{"formula": "hydroxylated (0001) surface of α-Al2O3 at a bridging OH coverage of 15.3 nm⁻²", "case": "band of the antisymmetric Hf-O stretch of OH bonded to Hf (mixed with the bend of OH bonded to Hf; the higher in wavenumber of 2 such; one mode per cell) at the reacting site before the step O-H* + O-Hf(OH)3* → (O)2Hf(OH)2* + H2O (earlier: HfCl4 binds at O-H and loses Cl as HCl, then H2O replaces the grafted group's Cl with OH, releasing HCl (three times)), 1.4 nm² surface cell", "xc": "rev-vdW-DF2", "remark": "not checked against measurements", "out-of-plane IR intensity per cell [km/mol]": 14}
{"formula": "(0001)-oriented β-Si3N4 with 6.0 NH2 and 6.0 NH surface species per nm²", "case": "band of the antisymmetric N-H stretch of weakly hydrogen-bonded NH2 bonded to Si (2 modes per cell) at the reacting site after the step N-MoF5* + NH3 → N-MoF4(NH2)* + HF (earlier: MoF6 binds at N-H and loses F as HF; one surface proton had also moved), 1.5 nm² surface cell", "xc": "PBEsol", "remark": "not checked against measurements; the product may have lower forms; rough, from few k-points", "in-plane IR intensity per cell (x + y) [km/mol]": 140}
{"formula": "interfacial Ge in the Cu(111)/N-TaN(0001) coincidence interface (N-terminated TaN, WC structure type)", "case": "energetically preferred site, 0.66 nm² of interface per solute atom, 4:3 surface cells matched at 30°, mismatch strain of -0.6% and -0.6% taken up by TaN", "xc": "r2SCAN", "remark": "an idealized interface, with no sites tried inside the TaN", "d_min(Ge-N) at the Ge solute [Å]": 1.87, "d_min(Ge-Cu) at the Ge solute [Å]": 2.44, "Ge solute charge from Bader analysis [e]": 0.45, "atomic volume of the Ge solute (Voronoi) [Å^3]": 10.7}
{"formula": "the reaction Mo(CH2CHCHCH2)3* → Mo(CH2CHCHCH2)2(CH2CHCHCH)* + H* on Mo(110) precovered with 9.1 NH per nm²", "case": "1.75 nm² cell", "xc": "RPBE//rev-vdW-DF2", "remark": "the layer has a lower arrangement that the search missed; the barrier may be too low, as DFT didn't follow the whole path; it binds differently on the clean surface", "ΔE_a,app (covered − clean), with gas-phase reference states [eV]": 5.13}